DFT results

formula  symmetry  theory  remark  result
YScInAl  P4mm  hybrid DFT (HSE06)  -  stiffness matrix element C13 62.02 GPa; stiffness matrix element C33 80.96 GPa; stiffness matrix element C44 64.81 GPa; Hill-averaged Poisson ratio 0.298
SiH3I  Pmn21  r2SCAN+D3(BJ)  without LO-TO splitting  highest phonon wavenumber at q = 0 (without LO–TO splitting) 2260 cm^-1